Simulation summary

Q: What does r2SCAN+rVV10 give for PuMgI6 (P-31m)?
A: The c-axis electron effective mass is 35 mₑ.

Task: estimate the r2SCAN+rVV10 result for Cd3(C4O4)2(OH)2 (C2/m).
Answer: electron effective mass along b 0.55 mₑ, effective electron mass at 6° to the [10−1] direction 0.58 mₑ and effective electron mass at 5° to the [101] direction 0.67 mₑ

Q: What does r2SCAN+U give for Mg2TaVO6 (R3)?
A: The electron eff. mass (ab plane) is 31 mₑ and the c-axis electron effective mass is 8.3 mₑ.

Task: estimate the r2SCAN+rVV10 result for BiK3As6Se12 (P-3).
Answer: electron eff. mass (ab plane) 0.37 mₑ and c-axis electron effective mass 1.4 mₑ

Task: estimate the r2SCAN+U+rVV10 result for MnTeCl6 (C2/m).
Answer: effective electron mass at 3° to the [10−1] direction 0.38 mₑ, effective electron mass at 5° to the [101] direction 5.7 mₑ and electron effective mass along b 15 mₑ

Q: What does r²SCAN give for Sb2H3P3O9 (P-1)?
A: The electron m* at 4° relative to the a axis is 1.3 mₑ, the electron effective mass at 21° from the b axis is 3.6 mₑ and the m_e* at 4° from the ab-plane normal is 6.8 mₑ.

Task: estimate the r²SCAN result for Ti2Pb2BaO7 (R32).
Answer: electron eff. mass (ab plane) 1.2 mₑ and c-axis electron effective mass 26 mₑ

Task: estimate the r²SCAN result for Be2FrF5 (C2).
Answer: electron effective mass along b 0.49 mₑ, effective electron mass at 14° to the [101] direction 0.51 mₑ and m_e* (22° from [001]) 0.52 mₑ

Task: estimate the r2SCAN+rVV10 result for CaTl3Rb3Br8 (R-3m).
Answer: electron eff. mass (ab plane) 0.50 mₑ and c-axis electron effective mass 1.1 mₑ

Q: What does r2SCAN+U give for TaVO4 (Cmmm)?
A: The electron effective mass along b is 0.53 mₑ, the c-axis electron effective mass is 0.63 mₑ and the effective mass of electrons along the crystallographic a axis is 8.6 mₑ.

Task: estimate the r2SCAN+rVV10 result for ZnYNaSe3 (P21/m).
Answer: electron effective mass along b 0.31 mₑ, effective mass of electrons along the crystallographic a axis 0.51 mₑ and electron effective mass perpendicular to the ab plane 13 mₑ

Task: estimate the r2SCAN+rVV10 result for InScBa2S5 (Cmc21).
Answer: effective mass of electrons along the crystallographic a axis 0.36 mₑ, c-axis electron effective mass 0.66 mₑ and electron effective mass along b 2.0 mₑ

Task: estimate the r²SCAN result for Pu3NpK4O8 (R-3m).
Answer: electron eff. mass (ab plane) 9.9 mₑ

Task: estimate the r2SCAN+rVV10 result for CaBr2·2H2O (C2/m).
Answer: effective electron mass at 19° to the [101] direction 0.37 mₑ, electron effective mass along b 0.38 mₑ and effective electron mass at 16° to the [10−1] direction 0.46 mₑ

Q: What does r²SCAN give for Gd2S3-type Y2O3 (Pnma)?
A: The effective mass of electrons along the crystallographic a axis is 0.68 mₑ, the c-axis electron effective mass is 0.68 mₑ and the electron effective mass along b is 0.73 mₑ.

Q: What does r2SCAN+rVV10 give for C9H8N3O5SV (P21/m)?
A: The electron effective mass perpendicular to the ab plane is 1.0 mₑ, the electron effective mass along b is 3.4 mₑ and the effective mass of electrons along the crystallographic a axis is 25 mₑ.

Task: estimate the r²SCAN result for GaInZnSeS3 (P1).
Answer: effective electron mass at 5° to the [1−10] direction 0.21 mₑ, effective electron mass at 13° to the [110] direction 0.22 mₑ and m_e* at 12° from the ab-plane normal 0.27 mₑ

Task: estimate the r²SCAN result for Mg3TiO8B2 (Pmc21).
Answer: effective mass of electrons along the crystallographic a axis 2.3 mₑ and c-axis electron effective mass 18 mₑ

Q: What does r2SCAN+rVV10 give for C4H6N2O7SSr (P-1)?
A: The effective electron mass at 15° to the [111] direction is 17 mₑ.

Task: estimate the r2SCAN+rVV10 result for YDy3Tl4S8 (R-3m).
Answer: electron eff. mass (ab plane) 1.3 mₑ and c-axis electron effective mass 0.72 mₑ

Q: What does r2SCAN+rVV10 give for C22H20Ag2F6N4O6S2 (P-1)?
A: The electron effective mass m* along a direction tilted 9° from the reciprocal axis b* is 10 mₑ, the m_e* (6° from [001]) is 19 mₑ and the electron m* at 8° relative to the a axis is 31 mₑ.

Q: What does r2SCAN+U give for Ac2FeSnO6 (P21/c)?
A: The electron effective mass along b is 0.36 mₑ, the effective electron mass at 14° to the [10−1] direction is 0.40 mₑ and the effective electron mass at 20° to the [101] direction is 0.43 mₑ.

Q: What does r2SCAN+U give for W4O4(PO4)5 (Cc)?
A: The m_e* (11° from [001]) is 20 mₑ and the electron effective mass along b is 32 mₑ.

Task: estimate the r2SCAN+rVV10 result for In2NdRbI6 (R3).
Answer: electron eff. mass (ab plane) 3.9 mₑ and c-axis electron effective mass 2.4 mₑ